Task: estimate the r2SCAN result for a neutral missing Ge atom (VGe) (site 2 of 2) in GeSi2 (No. 10) (in the germanium-rich limit, using a cell of 48 atoms).
Answer: formation energy 3.88 eV

Q: What does r2SCAN give for a neutral missing Na atom (VNa) in PtNaRbAs2 (No. 15) (30-atom supercell, elemental reference states)?
A: The formation energy is 1.38 eV.

Task: estimate the PET-OMAD-S (machine-learned potential) result for a neutral missing Au atom (VAu) (site 2 of 2) in Au4Ta (No. 12) (in the gold-rich limit, using a cell of 30 atoms).
Answer: formation energy 1.12 eV

Task: estimate the rev-vdW-DF2 result for a neutral missing Se atom (VSe) (site 2 of 2) in Ge5S2Se2Te (No. 8) (30-atom supercell, elemental reference states) (remark: doubtful: it includes the strain energy of another functional's geometry).
Answer: formation energy 2.20 eV